SevenNet-l3i5 (machine-learned potential) run on CdAlSbTe [R3m] finished: incompressibility = 37 GPa
HISS run on TiMo2AlC2 MAX phase finished: incompressibility = 257 GPa